B_N in rhombohedral Zr4C3N [#166] (substitution level 1/4) was studied in PBEsol, where its lattice constant a equals 3.298 Å, its lattice constant c equals 32.27 Å, its mean distance from the doped site to its 6 nearest neighbours equals 2.360 Å and its change in volume per atom equals 1.008 %.

When bulk Ta2O5 (phase not stated) is measured, the band gap is 3.85 eV (crystalline). the orthorhombic Ta2O5(110) surface [#65] (d_slab = 7.4 Å) was studied in PBEsol, where its calculated band gap equals 2.71 eV.

Within LDA, the trigonal Co2Pd(11-20) surface [#164] (d_slab = 3.9 Å) is found to have a work function of 4.58 eV.

Within PBE, Cs2AgSbCl6 double perovskite (remark: doubtful: it includes the strain energy of another functional's geometry) is found to have a formation energy of -1.33 eV/atom.

Within PBEsol, the tetragonal Sc3Al2N5(110) surface [#139] (d_slab = 6.5 Å) is found to have a calculated smallest direct gap of 0.938 eV.

N_O (site 1 of 9) in monoclinic La5YO9 [#8] (substitution level 1/18) was studied in PBEsol, where its lattice constant a equals 13.83 Å, its lattice constant b equals 3.836 Å, its lattice constant c equals 8.986 Å, its mean distance from the doped site to its 4 nearest neighbours equals 2.458 Å and its change in volume per atom equals 0.370 %.

In experiments on MnBi (P63/mmc), the saturation moment per atom is 1.92 μB (NiAs type, low-temperature phase). Within PBEsol, hexagonal MnBi [#194] is found to have a magnetic moment of 1.70 μB/atom.

the monoclinic W2Mo5(110) surface [#12] (d_slab = 13.0 Å) was studied in PBE, where its work function equals 4.35 eV.

Within PBE, the monoclinic Cs2PdI2F4(100) surface [#12] (d_slab = 17.7 Å) is found to have a surface energy of 0.11 J/m2.

Within rev-vdW-DF2, a sheet of Hf2SSe2Te [Pm] (1 layer) (remark: doubtful) is found to have a work function of 5.02 eV.

Within PBEsol, monoclinic Mg2Zn4S3Te3 [#8] is found to have a formation energy of -0.71 eV/atom.

Within PBEsol, the tetragonal InGaSe2(110) surface [#123] (d_slab = 5.7 Å) is found to have a surface energy of 0.21 J/m2.

Within PBEsol, the orthorhombic HgGeSe2(100) surface [#31] (d_slab = 5.9 Å) is found to have a surface energy of 0.43 J/m2.

A neutral Na vacancy in NaSnP [P63mc] (24-atom cell, from the pure elements) was studied in r2SCAN (remark: doubtful), where its formation energy equals 1.74 eV.

Mo_Hf in rhombohedral HfZrCN [#160] (substitution level 1/7) was studied in vdW-DF-cx (remark: doubtful: it includes the strain energy of another functional's geometry), where its substitution energy equals 2.53 eV.

O_i (q = 0) in orthorhombic PtNi3Si4 [#38] (calculated in a cell of 32 atoms) was studied in PBEsol, where its largest shift of a host atom equals 0.557 Å.

monoclinic ZrSn2GeSi2N8 [#6] was studied in mBJ, where its electron effective mass equals 0.38 m_e.

Experiment gives InTe (I4/mcm) a formation enthalpy of -17.2 kcal/mol (298 K). Within SevenNet-l3i5 (machine-learned potential), InTe [I4/mcm] is found to have a formation energy of -0.30 eV/atom.

A neutral Hf vacancy in HfZrN2 [P-6m2] (36-atom cell, from the pure elements) was studied in PBE, where its formation energy equals 3.73 eV.

trigonal CdHgSTe [#156] was studied in Stillinger-Weber (force field), where its lowest optical phonon at the zone centre (negative if imaginary) equals 60.08 cm⁻¹.

Ni_Fe in α-Fe (substitution level 1/32) was studied in r2SCAN (remark: doubtful: it includes the strain energy of another functional's geometry), where its substitution energy equals -0.62 eV.

Within PBE, trigonal HfZr2N3 [#164] is found to have a bulk modulus of 254 GPa.

the monoclinic Ni2Au(100) surface [#12] (d_slab = 13.1 Å) was studied in EAM (force field), where its surface energy equals 1.12 J/m2.

An atomically thin sheet of β-GaS [#194] (1L) was studied in r2SCAN+rVV10, where its electron effective mass equals 0.56 m_e.

Within r2SCAN+rVV10, orthorhombic TiVSi4 [#22] is found to have a volume of 13.2 Å³/atom.

Within PBE, a neutral Hf-on-W antisite in HfWO5 [Pmma] (28-atom cell, from the pure elements) (remark: doubtful: it includes the strain energy of another functional's geometry) is found to have a formation energy of 0.26 eV.

the delta1-MoN(11-20) surface (d_slab = 4.3 Å) was studied in LDA (remark: doubtful: it includes the strain energy of another functional's geometry), where its surface energy equals 2.70 J/m2.

In substituting for Ti (site 2 of 2) in TiSiO4 [P2] (1 in 6) was studied in MACE-MPA-0 (machine-learned potential), where its substitution energy equals 6.46 eV.

cubic Y4PS3 [#221] was studied in LDA, where its density of states within about 0.4 eV of the Fermi level equals 0.345 states/eV per atom.

Within r2SCAN, the rhombohedral LiVO2(11-20) surface [#166] (d_slab = 4.1 Å) is found to have a density of states within about 0.2 eV of the Fermi level of 0.212 states/eV per atom.

Within GFN1-xTB (tight binding), cubic SiGe4C3 [#215] is found to have a highest zone-centre vibration of the computed cell of 521.5 cm⁻¹.

Within PBEsol, monoclinic ScGaO3 [#12] is found to have a static dielectric constant of 13.4.